compound, system, theory, remark, result
a free-standing (111) film of 5 cation layers cut from polar orthorhombic (Pca21) Hf0.5Zr0.5O2, "polar axis c, Hf and Zr in alternate planes, with 2 × (O replaced by NH) on each face per 45 Å² cell", r2SCAN+rVV10, not checked against measurements; includes the effect of the field from its faces' net charge, "excess energy per surface area (mean of both faces, relative to the crystal and free NH3 and H2O at 0 K) 2.349 J/m²; energy relative to the bulk monoclinic (P21/c) phase and free NH3 and H2O at 0 K 704.0 meV per cation; energy change from the bare film (per O replaced by NH, taking up NH3 and giving off H2O, negative if favorable) 0.972 eV"
Pbcn ZrO2 (001) slab in vacuum (6 cation layers), "orientation given in the axes of a 5.0 × 5.6 × 5.2 Å cell, both faces clean", PBEsol on r2SCAN+rVV10 geometries, "not checked against measurements; the Pbcn crystal isn't quite a minimum; the film left that phase as it relaxed, and what it became depends on the search", "excess energy per surface area (mean of both faces, relative to the crystal) 1.339 J/m²; energy relative to the bulk monoclinic (P21/c) phase 552.7 meV per cation; magnitude of the difference between its faces' vacuum levels 0.00 eV"
Pca2_1 HfO2 (101) slab in vacuum (8 cation layers), "polar along c, 1 O removed from each face per 36 Å² cell and 2 Cl added per O removed, polarity labels refer to the as-cut slab", r2SCAN+rVV10, "not checked against measurements; the film left that phase as it relaxed, and what it became depends on the search", "excess energy per surface area (mean of both faces, relative to the crystal and free HCl and H2O at 0 K) 0.838 J/m²; energy relative to the bulk monoclinic (P21/c) phase and free HCl and H2O at 0 K 282.6 meV per cation; energy change from the bare film (per O replaced by 2 Cl, taking up HCl and giving off H2O, negative if favorable) -3.481 eV; vacuum level at the polarization's positive face minus that at its negative face -0.01 eV"